crystal; space group; case; theory; calculated minimum direct band gap [eV]
NaLiZnSe2; C2/m; (001) surface, 7.9 Å film; HISS; 3.133
monoclinic AgLa3O6(110) surface; P2/m, no. 10; film thickness 6.4 Å; HSEsol; 2.755
ScLiSi2O6 clinopyroxene(001) surface; C2/c, no. 15; film thickness 5.0 Å; PBEsol; 3.245
tetragonal OsCs2O2Cl4(100) surface; I4/mmm, no. 139; film thickness 7.2 Å; r2SCAN; 2.036
rhombohedral HfNa2I6; R-3, no. 148; freestanding sheet, 1-layer; mBEEF; 2.908
monoclinic ZnTlCl3(001) surface; C2/m, no. 12; film thickness 4.9 Å; HSE06; 5.388
trigonal ScCsGeBr6(11-20) surface; P312, no. 149; film thickness 14.0 Å; PBEsol; 2.730
Ga2AlNAs2; Cm; (010) surface, 5.6 Å film; mBEEF; 1.213